DFT results

At the HSE06 hybrid DFT level, PbSi$_{2}$SnTe$_{6}$ (space group No. 149) (remark: doubtful: it includes the strain energy of another functional's geometry) shows a formation energy referenced to the P$\bar{3}$1m phases of SnSiTe$_{3}$ and PbSiTe$_{3}$ of -29.82 meV per atom.